Computed values

monoclinic ZrO2, Fe_{Zr} defect, charge -1, 5 unpaired electrons, no free-carrier scattering, 1×10²⁰ defects/cm³, axes a < b < c / HSE06 (partly with r2SCAN force constants) + T-matrix and Boltzmann transport (remark: the same calculation in r2SCAN missed its lab check on dopants that give free carriers; the defect's scattering is probably a little low; leaves out scattering by the defect's spin or reorientation; the host's anharmonic force constants fit less well than usual) / lattice thermal conductivity at 300 K (along a) 9.27 W/(m K) / lattice thermal conductivity at 300 K (along b) 9.99 W/(m K) / lattice thermal conductivity at 300 K (perpendicular to a and b) 8.25 W/(m K)
W-site-doped 2H-WS2 (P63/mmc) with an atomic ratio Fe/(W + Fe) of 4.17% (7.7×10²⁰ cm⁻³), layered bulk, ordered neutral dopant array, undoped-host r2SCAN+rVV10 cell, -6m2 site, no SOC / r2SCAN on r2SCAN+rVV10 geometries (remark: not checked against measurements; another form is close in energy, and other methods may prefer it; the valence band edge is ill-defined) / mean energy of the second-lowest minority-spin Fe d level in the conduction band (above the valence band edge) 1.99 eV / bottom of the second-lowest minority-spin Fe d level in the conduction band (above the valence band edge) 1.91 eV / top of the second-lowest minority-spin Fe d level in the conduction band (above the valence band edge) 2.08 eV / filling of the second-lowest minority-spin Fe d level in the conduction band 0.0 % / share on Fe of the second-lowest minority-spin Fe d level in the conduction band 44 %
NiSi2 (space group No. 225), Sb_{Si} defect / optB86b-vdW on r2SCAN geometries (remark: not checked against measurements) / solution energy (against bulk Sb and bulk Si) 1.77 eV
C_N near the interface of pseudomorphic Al0.25Ga0.75N on GaN(0001), 3.6 Å into the Al0.25Ga0.75N from interface 1, the Ga face, (0001), of GaN against Al0.25Ga0.75N / r2SCAN (remark: one site in one model; shallow levels aren't counted) / stable charge with the Fermi level at the VBM of GaN 0.00 e / stable charge with the Fermi level at the CBM of GaN -1 e